Calculated properties

| Formula | Symmetry | System | Functional | Result |
|---|---|---|---|---|
| Co2Pt5Ni3 | C2/m | - | PBEsol+DMFT | long-time d-shell moment in the paramagnet (maximum over sites) 1.366 Bohr magnetons; maximum instantaneous local moment of a d shell 1.827 Bohr magnetons; quasiparticle mass enhancement factor m*/mb 2.282 |
| Ti2Si2MoC5 | P3m1 | P3m1 atomic arrangement with 0% mixed pairs | hybrid DFT (HSE06) | DOS near EF (about ±0.4 eV) 0.261 states/eV per atom |
| Ca2Ir4InGe3 | P-4m2 | - | r2SCAN+D3(BJ) | DOS near EF (about ±0.2 eV) 0.410 states/eV per atom |
| ordered Mg0.25Cd0.75Se0.25Te0.75 | P3m1 | biaxial ε∥ = -2.4%, (0001) plane | HSEsol | computed energy gap 1.23 eV |
| ordered Ba0.5Ca0.5Ta0.5Nb0.5O3 | F-43m | - | SOGGA | volume 13.0 Å3/atom |
| In2GaP3 | Immm | - | MS-PBEl | DOS near EF (about ±0.2 eV) 0.523 states/eV per atom |
| Fr2PdH4 | I4/mmm | - | hybrid DFT (HSE06) | volume 26.5 Å3/atom |
| ordered In0.6Al0.4As0.4Sb0.6 | Cm | biaxial ε∥ = -1%, (001) plane | hybrid DFT (HSE06) | lattice constant a 14.40 angstrom; unit cell dimension b 4.341 angstrom; cell length c 10.78 angstrom; density 5.141 g/cc; nearest-neighbor distance averaged over all atoms 2.596 angstrom; minimum first-shell distance around As 2.468 angstrom |